Simulation summary

- tetragonal Ag2BeSnS4 (space group I-4, #82), temperature: 300, grain: 20, mass of: Be, mass: 112.0: Boltzmann equation in r²SCAN, with Be's mass set to 112 directionally averaged κL at 300 K from the r2SCAN phonon BTE with one element's mass altered 1.21 W/(m·K), largest principal value of the r2SCAN BTE lattice thermal conductivity tensor at 300 K with the mass of one element artificially altered 1.26 W/(m·K), minimum over directions of the lattice thermal conductivity κl at 300 K from r2SCAN Boltzmann transport with mass substitution on one element 1.12 W/(m·K), lattice thermal conductivity anisotropy κ_max/κ_min at 300 K with one element's mass changed (BTE, r2SCAN) 1.12, direction-averaged κL at 300 K without isotope scattering (r2SCAN phonon BTE, modified atomic mass for one element) 1.22 W/(m·K), average phonon linewidth-to-frequency ratio at 300 K from the r2SCAN Boltzmann transport equation with the mass of one element modified 2.92 %